DFT results

formula & symmetry & case & method & frequency of the softest of the zone-centre optic and cell-doubling modes calculated with r2SCAN [cm-1] \\
\hline
stannite Cu2HgGeS4 & I-42m & - & DFT (r2SCAN) & 36 \\
KAg₃S₂ & P-3m1 & element: K & DFT (r2SCAN) & 24 \\
LiCuSe & P4/nmm & element: Cu & DFT (r2SCAN) & 36 \\